Formula	Case	Method	Remark	Reaction enthalpy at 298 K [kJ/mol]
gas-phase abstraction Ir(Me-amd)(CO)₂ + NH₂ → Ir(CH₃NC(CH₃)NCH₂)(CO)₂ + NH₃	Me-amd: N,N'-dimethylacetamidinate	PW6B95-D3(BJ)//ωB97X-D3(BJ)	the same calculation in ωB97M-V missed its lab check on transition metals' reaction enthalpies	-84.3
vapor-phase ligand metathesis of HfH₃(CH₃O) with SiH₄ giving HfH₄ and SiH₃OCH₃	-	CCSD(T)//ωB97X-D3(BJ)	not checked against measurements	147.8